Simulation summary

thermal ALD of CuAl2 on Al-terminated θ-CuAl2(001) from [CuCl]3, then Al(CH3)3, then H2, doses: 10 Pa for 2 s then 100 Pa for 10 s then 100 Pa for 10 s, with 5 s purges / a mean-field microkinetic model on rev-vdW-DF2 (worse than guessing on published processes) (remark: this model missed its lab check; growth from the precursor alone may be false; saturation is unsure, as dense layers rebuild the surface; growth, off the film's composition, with solid C favoured; the co-reactant alone keeps depositing its own metal) / net growth per cycle (GPC) of Al at 400 °C: 4.7 atoms/nm² / net growth per cycle (GPC) of Cu at 400 °C: 4.3 atoms/nm²